Computed values

[PBEsol (partly with r²SCAN force constants) + T-matrix and Boltzmann transport] beta-carborundum, Rh_Si, charge +1, no free-carrier scattering, 1e20 defects/cm³ (remark: the same calculation in r2SCAN missed its lab check on dopants that give free carriers; from a small supercell, whose images affect the defect strongly): average defect scattering rate of 2 THz phonons from mass contrast alone = 0.68 ns⁻¹, average defect scattering rate of 3 THz phonons from mass contrast alone = 5.3 ns⁻¹, average defect scattering rate of 4 THz phonons from mass contrast alone = 36 ns⁻¹, average defect scattering rate of 6 THz phonons from mass contrast alone = 280 ns⁻¹, average defect scattering rate of 8 THz phonons from mass contrast alone = 79 ns⁻¹, average defect scattering rate of 12 THz phonons from mass contrast alone = 59 ns⁻¹
[r²SCAN + T-matrix and Boltzmann transport] corundum-type gallium sesquioxide, B_Ga, neutral, B relaxed off the site, 1e20 defects/cm³ (remark: this method missed its lab check; the change in the bonds probably reaches beyond the atoms calculated): average defect scattering rate of 1.5 THz phonons from mass contrast alone = 0.16 ns⁻¹, average defect scattering rate of 2 THz phonons from mass contrast alone = 0.49 ns⁻¹, average defect scattering rate of 3 THz phonons from mass contrast alone = 2.5 ns⁻¹, average defect scattering rate of 4 THz phonons from mass contrast alone = 11 ns⁻¹, average defect scattering rate of 6 THz phonons from mass contrast alone = 50 ns⁻¹, average defect scattering rate of 8 THz phonons from mass contrast alone = 61 ns⁻¹